DFT results

We ran the study of a defect in HSE06 (on r²SCAN's structures) on La at the Sr position (La_Sr) in Sr2FeH6 (space group Fm-3m) and found that its ionisation energy of the defect's deepest level with respect to the nearer band edge (HSE06) is 0.42 eV and its depth of the donor level below the conduction band minimum calculated with HSE06 is 0.42 eV.